Calculated properties

Task: estimate the RPBE//rev-vdW-DF2 result for adsorbed CH3CCHC on Co(0001) (remark: the same calculation in rev-vdW-DF2 missed its lab check).
Answer: formation energy (reference species: CH4(g), H2(g)) 5.62 eV

Q: What does CCSD(T)//ωB97X-D3(BJ) give for the gas-phase ion-pair formation e⁻ + In(allyl)Me2 → In(allyl)Me⁺ + CH3⁻ + e⁻ (remark: not checked against measurements)?
A: The thermochemical threshold at 0 K is 8.51 eV.

Q: What does ωB97M-V/SMD//B3LYP-D4 give for the third transition state in the aqueous cleavage of the Si-N bond of Si(NH2)F2-N(SiH3)2 (a cluster model of silicon nitride) by HF with H3O⁺ (3 further explicit waters, etchant at 1 mol/L, its parts already together, associative path; at this point: H transfer)?
A: The WBI of the Si–N bond to the leaving group is 0.54, the q_IAO(central Si) is 1.90 e and the IAO atomic charge on the departing N atom is -1.25 e.

Task: estimate the ωB97M-V/C-PCM//B3LYP-D4 with no outer waters result for the aqueous complex-formation reaction Cu(H2O)4⁺ + CH2N5⁻ = Cu(CH2N5)(H2O)⁰ + 3 H2O (ligand, in any protonation state: 5-aminotetrazolate) (remark: the same calculation in ωB97M-V/SMD missed its lab check).
Answer: log K for binding at 25 °C 8.6

Task: estimate the HSE06-D3//r2SCAN+rVV10 result for BuPO3H2 adsorbed on amorphous HfO2 with 6.7 OH per nm² (adsorbed as the whole molecule, 0.42 per square nanometre) (remark: not checked against measurements; one small patch, and a learned potential made the glass; at best metastable, as a reacted form is lower in r2SCAN+rVV10).
Answer: E_ad (negative values indicate attraction to the surface) -2.10 eV

Task: estimate the PBE0-D3(BJ)//ωB97X-D3(BJ) result for gaseous SO (name: sulfur monoxide) (remark: not checked against measurements).
Answer: vertical ionization energy 10.66 eV, adiabatic ionization energy (AIE) 10.53 eV, EA_v 0.89 eV and anion VDE 1.22 eV

Q: What does r2SCAN+rVV10 give for a parallel bilayer of PtSe2 on HfS2 with its upper layer shifted 1/6 of the cell's long diagonal from AbC CaB stacking (sites lettered from the bottom, anions in capitals, strained to a common lattice, AbC AbC is at 1/3) (remark: not checked against measurements)?
A: The interlayer sliding energy measured from the AbC AbC registry is 50.28 meV per unit cell, the distance from the top atomic plane of the lower layer to the bottom atomic plane of the upper layer is 3.447 Å and the potential step (top vacuum minus bottom vacuum) is 48.0 mV.

Q: What does DD-PBE0 give for interstitial oxygen in amorphous indium gallium zinc oxide (In:Ga:Zn = 2:1:3) (at a site where it rests at charge 0 as a peroxide ion, with O bonded to Zn at 1.95 Å, Zn at 1.97 Å, Zn at 2.43 Å, and O bonded to Zn at 1.95 Å, In at 2.22 Å) (remark: a learned potential made the glass; not checked against measurements, and a related check on crystals missed; a single hole may be bound too weakly; one site in one model; a lower form of another sort isn't counted)?
A: The effective correlation energy U is -1.49 eV.

Task: estimate the harmonic transition-state theory on optB88-vdW//rev-vdW-DF2 result for the reaction MoCp(NH)* → Mo(Cp)* + NH* on Mo/N-terminated β-Mo2N(001) (remark: the same calculation in rev-vdW-DF2 missed its lab check on barriers).
Answer: log10(k_1/s⁻¹), forward step, T = 200 °C 2.6, log10(k_1/s⁻¹), forward step, T = 300 °C 4.5, log10(k_1/s⁻¹), forward step, T = 400 °C 5.9 and log10 k_b (s⁻¹ per site, unit coverages) at 300 °C 8.4

Q: What does r2SCAN+rVV10 give for one HCl molecule in amorphous SiO2 (densified) (transition state at a single cell's bottleneck: centre to nearest atom of the empty glass 1.39 Å, ring composition 11 Si and 11 O, shortest guest–glass separation H···O 2.03 Å) (remark: the glass is a bond-switching model; for the intact gas, which may also react with the glass)?
A: The harmonic vibrational frequency of the guest's highest mode with the glass atoms frozen is 2770 1/cm, the 2nd highest harmonic eigenfrequency of the guest with the glass immobilised is 810 1/cm, the harmonic wavenumber ν̃ of the 3rd highest guest mode in a rigid glass matrix is 310 1/cm, the guest harm. vib. freq. (4th highest, glass fixed) is 220 1/cm and the guest harm. vib. freq. (5th highest, glass fixed) is 160 1/cm.

Task: estimate the rev-vdW-DF2 result for the reaction Pt(acac)2(g) + SiH3N(CH3)2(g) → PtSi(s) + 2 CH3C(O)CHCCH2(g) + CH3NCH2(g) + H2(g) + 2 H2O(g) (acac: acetylacetonate) (remark: this method missed its lab check, putting depositions too far uphill).
Answer: electronic energy of reaction 2.27 eV, reaction free energy ΔG(T = 200 °C, p_i = 1 bar for each gas) -1.20 eV, reaction free energy ΔG(T = 300 °C, p_i = 1 bar for each gas) -1.86 eV and reaction free energy ΔG(T = 400 °C, p_i = 1 bar for each gas) -2.51 eV

Q: What does PBEsol give for Hf0.5Zr0.5O2:La (Pca2₁, 6.25% cation-site substitution, 1.56% of O sites vacant for charge balance) ((001) epitaxial film, biaxial strain of 0%, alloy modelled by one Hf15Zr15La2O63 SQS, spatially uniform switching by oxygen transit through the metal planes, via Pbcm) (remark: not checked against measurements)?
A: The energy barrier for polarization reversal is 141.0 meV per formula unit, the energy of the switched state relative to the initial state, with the dopant sites unchanged is 5.0 meV per formula unit and the P_s = ΔP/2 along the c axis is 65.9 μC cm⁻².

Q: What does r2SCAN+rVV10 give for antipolar orthorhombic (Pbca) ZrO2 with Ce on 6.25% of the cation sites (clamped to the polar phase's (111) plane at -3% biaxial strain, in its own lowest orientation, one quasi-random Zr30Ce2O64 cell)?
A: The effective coordination number of cerium is 6.7, the mean Ce bond length is 2.240 Å, the effective coordination number of zirconium is 6.8, the mean Zr bond length is 2.130 Å, the effective coordination number of oxygen is 3.4 and the mean O bond length is 2.133 Å.

Task: estimate the HSE06 result for La,Y-codoped polar orthorhombic (Pca2_1) ZrO2 with La on 6.25% and Y on 6.25% of the cation sites and compensating vacancies on 3.12% of the O sites (0 GPa, Zr28La2Y2O62 quasirandom supercell, single configuration) (remark: the polar phase is strongly distorted; linear only in small fields).
Answer: mean static k value at fixed strain 28.3, clamped static relative permittivity along a (long axis) 22.2, static dielectric tensor component ε_22 at constant strain 27.6 and static dielectric constant along the polar c axis at fixed strain 35.0

Task: estimate the B3LYP-D4/C-PCM result for TS3 for Ga–P cleavage by HF in the GaP cluster model Ga(OH)2(H2O)-PH2 in aqueous solution (1 further explicit water, etchant at 1 mol/L, a path on which the metal first binds the new group; at this point: Ga-P breaks).
Answer: Ga–P distance to the leaving group 3.814 Å and imaginary frequency (absolute value) 48 1/cm

Task: estimate the RPBE on r2SCAN geometries result for interstitial Ag in ZrN [Fm-3m] (remark: not checked against measurements; it pushes an atom of N off its site).
Answer: E_sol(Ag) vs. bulk Ag 9.91 eV